Computed values

Si-H-terminated α-cristobalite SiO2(101) (4.9 groups/nm²), reaction Si-H* + Hf(NEtMe)4 → Si-NEtMe* + HfH(NEtMe)3 (Hf(NEtMe)4 = tetrakis(ethylmethylamido)hafnium), simulation cell cross-section 1.63 nm² / r²SCAN+rVV10 (remark: an unconfirmed saddle) / Bader net atomic charge of the reacting Si at the saddle point: 3.29 e / Bader net atomic charge of the reacting H at the saddle point: -0.57 e / Bader net atomic charge of the reacting Hf at the saddle point: 2.36 e / Bader net atomic charge of the reacting N at the saddle point: -1.51 e
a-Si3N4 slab terminated by NH2 (4.3 nm⁻²) and NH (4.3 nm⁻²), reaction [C6H5O]* + HfCl4 → Cl* + [C6H5O]HfCl3 at a full inhibitor layer of phenol (bound by phenol → C6H5O* + H*; 1.7 per nm²), less one molecule per cell,, simulation cell cross-section 1.16 nm² / r²SCAN+rVV10 (remark: an unconfirmed saddle; one patch of a glass that a learned potential made; the slab has a lower form) / Bader net atomic charge of the reacting Si at the saddle point: 3.12 e / Bader net atomic charge of the reacting O at the saddle point: -1.28 e / Bader net atomic charge of the reacting Hf at the saddle point: 2.55 e / Bader net atomic charge of the reacting Cl at the saddle point: -0.73 e